Simulation summary

We ran r2SCAN+rVV10 on a free-standing (100) film of 3 cation layers cut from tetragonal (P42/nmc) ZrO2 (indexed on a 3.6 × 3.6 × 5.2 Å cell, bare) (remark: not checked against measurements; the film left that phase as it relaxed, and what it became depends on the search) and found that its average bond length of 2-fold coordinated O at the surface with the lower vacuum level is 1.97 Å, its mean Bader partial charge of O with cation coordination number 2 at the lower-vacuum-level termination is -1.24 e, its average bond length of 3-fold coordinated O at the surface with the lower vacuum level is 2.14 Å and its mean Bader partial charge of O with cation coordination number 3 at the lower-vacuum-level termination is -1.34 e.

When a free-standing HfO2 slab (parent phase: polar orthorhombic Pca21, orientation: (011), cation layers: 8) (polar along c, each face carrying 2 H2O per 37 Å² surface cell) is calculated with r2SCAN+rVV10 (remark: not checked against measurements), the mean bond length of oxygen with 2 cation neighbours on the negatively polarised face is 2.03 Å, the mean net atomic charge from Bader analysis for oxygen bonded to 2 cations on the face at the negative end of the polarisation is -1.29 e, the mean bond length of oxygen with 3 cation neighbours on the negatively polarised face is 2.08 Å, the mean net atomic charge from Bader analysis for oxygen bonded to 3 cations on the face at the negative end of the polarisation is -1.29 e, the mean bond distance to the cation for 1-coordinate OH on the negatively polarised face is 2.04 Å and the mean Bader charge of OH ligands bound to 1 cation on the face at the negative end of the polarization is -0.68 e.

When a free-standing Hf0.5Zr0.5O2 slab (parent phase: polar orthorhombic Pca21, orientation: (011), cation layers: 8) (1×2 slab, polar along c, layer-by-layer Hf/Zr ordering, each 75 Å² cell carrying 3 added OH⁻ on its positive face and as many H⁺ on its negative face) is calculated with r2SCAN+rVV10 (remark: not checked against measurements; it may have no barrier to the lower form; only metastable), the average bond length d_avg of O coordinated to 2 metal atoms at the surface with positive polarization charge is 2.01 Å, the average q_Bader of O bound to 2 cations (P+ face) is -1.27 e, the average bond length d_avg of O coordinated to 3 metal atoms at the surface with positive polarization charge is 2.11 Å, the average q_Bader of O bound to 3 cations (P+ face) is -1.29 e, the average cation–OH bond length for 1-fold coordinated OH on the positive polar surface is 1.95 Å and the mean Bader charge of OH ligands bound to 1 cation on the face at the positive end of the polarization is -0.65 e.